First-principles data

Compound, Symmetry, Functional, Result
In6PtCa2, "P-3m1, no. 164", DFT-r2SCAN, Pt 5d electron count per atom (filled states) 9.1; Pt 5d-band center vs. EF (occupied states) -3.28 eV; In 5s electron count per atom (filled states) 1.2; In 5s-band center vs. EF (occupied states) -5.53 eV; In 5p electron count per atom (filled states) 2.3; In 5p-band center vs. EF (occupied states) -2.99 eV
VCa2BaF8, "P2/m, no. 10", r²SCAN+U, "a-axis hole mass mh,a 2.9 mₑ"
C17H15BrO2S, "P-1, no. 2", r²SCAN+rVV10, Br NQCC (absolute value) 544 MHz; highest-frequency Br NQR line 272 MHz
Au2MgBa, "R-3m, no. 166", DFT-r2SCAN, average QTAIM charge of Ba 1.29 e; average QTAIM charge of Mg 1.48 e; average QTAIM charge of Au -1.39 e
FeV3Hf2, "P63/mmc, no. 194", DFT-r2SCAN, average QTAIM charge of Hf 1.04 e; average QTAIM charge of V -0.17 e; average QTAIM charge of Fe -1.58 e
Cu8Zn3, C2/m, DFT-r2SCAN, ε2 at 3 eV excluding the intraband (Drude) term 7.6; ε2 at 5 eV excluding the intraband (Drude) term 6.0
NpCeNa2Br8, "P-1, no. 2", r²SCAN+U, effective DOS Nv (T = 300 K) 5.5e+20 cm⁻³; splitting between the top valence band and the next same-spin band 0.09 eV; absolute VBM↑–VBM↓ separation 1.77 eV
SnIn2PdIr2Y3, "Amm2, no. 38", DFT-r2SCAN, yttrium 4d density of states at the Fermi energy per eV per yttrium atom 0.78; iridium 5d density of states at the Fermi energy per eV per iridium atom 0.51; palladium 4d density of states at the Fermi energy per eV per palladium atom 0.21; indium 5s density of states at the Fermi energy per eV per indium atom 0.033; indium 5p density of states at the Fermi energy per eV per indium atom 0.71; tin 5s density of states at the Fermi energy per eV per tin atom 0.034
Pd4MgCa2P3, "P-4m2, no. 115", DFT-r2SCAN, compression modulus 106 GPa
Rb3LaPu2O9, P3m1, DFT-r2SCAN, electron effective mass m* 22.00 mₑ
Y3CuO6, P-1, DFT-r2SCAN, elastic modulus c44 64.7 GPa; elastic modulus c55 91.2 GPa; elastic modulus c66 49.8 GPa; elastic modulus c14 4.0 GPa; elastic modulus c15 -7.2 GPa; elastic modulus c16 -8.7 GPa
HfCoRbS3, "P21/m, no. 11", DFT-r2SCAN, average QTAIM charge of Rb 0.83 e; average QTAIM charge of Co 0.55 e; average QTAIM charge of Hf 2.17 e; average QTAIM charge of S -1.19 e
NpAgLi2Cl8, "P-1, no. 2", r²SCAN+U, mean atomic volume 27 Å³/atom
RbCs2Sb2Br9, "P-3m1, no. 164", r²SCAN+rVV10, B/G 1.91; longitudinal acoustic velocity 2.50 km/s; speed of sound (transverse waves) 1.39 km/s; average speed of sound 1.55 km/s; Debye temperature 139 K; minimum lattice thermal conductivity κ_min 0.27 W/(m K)
BaLaCuO5B, "P4bm, no. 100", DFT-HSE06, computed band gap 2.8 eV
Rh4AcLa, "F-43m, no. 216", DFT-r2SCAN, mean atomic volume 19 Å³/atom